Computed values

Q: What does MS2 give for AlInP2 (space group P-4m2) (remark: doubtful: it includes the strain energy of another functional's geometry)?
A: The energy of mixing from AlP and InP in the F-43m structure is 14.55 meV/atom.

Q: What does WC give for ordered Al₀.₇₅In₀.₂₅P (space group No. 215) (remark: doubtful: it includes the strain energy of another functional's geometry)?
A: The energy of mixing from AlP and InP in the F-43m structure is 8.099 meV/atom.